BaH4O3 in Pmc21, neutral O vacancy (4-fold site), cell size N_atoms = 32 by hybrid DFT (HSE06) -> average outward relaxation of the first-neighbor shell around the defect -0.679 angstrom, largest host-atom relaxation distance 0.709 angstrom
V2AuS4 in Imm2, (100) face, 7.8 Å slab by DFT (r2SCAN) -> surface energy γ 1.04 J m-2
fluorite-type PtSn2, Pt-site Pb, 1/8 substitution by PET-MAD-S 1.6 (machine-learned potential) -> substitutional energy 2.98 eV
Na2GeS3 in P21/c by r²SCAN+D3(BJ) -> ΔEf -1.08 eV/atom
Mg2Au4Sn in C2/m, neutral Mg antisite on the Sn site, cell size N_atoms = 42 by DFT (r2SCAN) -> average outward relaxation of the first-neighbor shell around the defect -0.088 angstrom, largest host-atom relaxation distance 0.305 angstrom
Cs2As3 in Fmmm, As-site Sn (site 2 of 2), 1/18 substitution by hybrid DFT (HSE06) -> lattice constant a 9.891 angstrom, b 10.54 angstrom, lattice parameter c 16.09 angstrom, average of the 2 shortest interatomic distances from the doping site 2.577 angstrom, relative variation of the volume per atom 1.903 %
GaAl3P2Sb2 in Cm, Sb-site Sn (site 2 of 2), 1/12 substitution by r²SCAN+rVV10+SOC (remark: doubtful) -> substitutional energy 1.07 eV
Sc2CoP in Amm2 by SevenNet-0 (machine-learned potential) -> atomic volume 16.7 Å³ per atom
Cd5Zn3S3Se5 in P3m1, S-site As (site 1 of 3), 1/9 substitution by hybrid DFT (HSE06) -> calculated max. energy gap near EF 1.522 eV, calculated energy separation between the highest filled and lowest empty states 0.000 eV
Sr2RuH6 in Fm-3m, (110) surface, 10.6 Å film by DFT-LDA -> calculated band gap 1.80 eV
Ga2S2Te in I41md, Sn substituting for Te, 1 in 6 by hybrid DFT (HSE06) -> substitutional energy 1.98 eV
CdGa6N2P5 in C2, middle impurity pair by PET-OMat-S (machine-learned potential) -> energy of the pair relative to the two isolated defects -0.033 eV
ordered Mg0.75Zn0.25O in P4/nmm by rigid-ion Morse (force field) -> atomic volume 9.4 Å³ per atom
Li2O in P42/mnm, O-site S, 1/8 substitution by DFT-LDA -> substitutional energy 2.90 eV
CoPd7 in Fm-3m, neutral H interstitial, 32-atom cell, Pd-rich by PET-OMat-S (machine-learned potential) -> formation energy -0.07 eV
Cs2MoO2S2 in C2/c by DFT-LDA (remark: doubtful: it relaxed to a cell whose proportions differ from the given one's by over 8%) -> ΔEf -1.86 eV/atom